Computed values

crystal  symmetry  method  result
NaTlSiF₆  P312  r2SCAN meta-GGA  theoretical smallest direct gap including spin–orbit coupling (SOC) 5.75 eV
Mg2AgAu4Al  R-3m  r2SCAN meta-GGA  average Mg Bader charge 1.64 e; average Ag Bader charge -0.01 e; average Au Bader charge -1.27 e; average Al Bader charge 1.82 e
La₂Zn₂Sn  Cmmm  r2SCAN meta-GGA  DOS at E_F with SOC 0.71 per eV per atom
Sc5Pt4Si6  Immm  r2SCAN meta-GGA  C11 239 GPa; C12 123 GPa; C13 69.8 GPa; C22 306 GPa; C23 94.1 GPa; C33 223 GPa